Simulation summary

Fe6TlSn in P4/mmm, no spin / PBEsol / atomic volume: 12.4 A^3/atom
Sr4Li3AgTe4F4 in I-42m, -3% uniaxial strain along [110] / MACE-MPA-0 (machine-learned potential) / atomic volume: 22.5 A^3/atom